Simulation summary

crystal  space group  functional  remark  result
Zr₆RuBi₂  P6̄2m, #189  DFT-r2SCAN  -  elastic tensor component C11 180 GPa; elastic tensor component C12 91.3 GPa; elastic tensor component C13 74.1 GPa; elastic tensor component C33 176 GPa; elastic tensor component C44 67.9 GPa
Ca₂Mg₂Cu  Ibam, #72  DFT-r2SCAN  elastically unstable  elastic tensor component C11 55.2 GPa; elastic tensor component C12 22.7 GPa; elastic tensor component C13 17.9 GPa; elastic tensor component C22 51.1 GPa; elastic tensor component C23 16.4 GPa; elastic tensor component C33 41.2 GPa
LaMgIr₂Ge₂  P3̄m1, #164  DFT-r2SCAN  -  elastic tensor component C11 224 GPa; elastic tensor component C12 125 GPa; elastic tensor component C13 84.3 GPa; elastic tensor component C33 144 GPa; elastic tensor component C44 14.6 GPa; elastic tensor component C14 21.9 GPa
Zr₆Au₁₆Al₇  Fm3̄m, #225  DFT-r2SCAN  -  elastic tensor component C11 217 GPa; elastic tensor component C12 106 GPa; elastic tensor component C44 62.1 GPa